Computed values

Compound	Symmetry	Case	Functional	Calculated optical gap (first bright exciton, based on the G₀W₀ band gap) [eV]
B2As4O9	P63	gap: G0W0	the Bethe-Salpeter equation (on r2SCAN's bands, from G0W0's gap)	5.05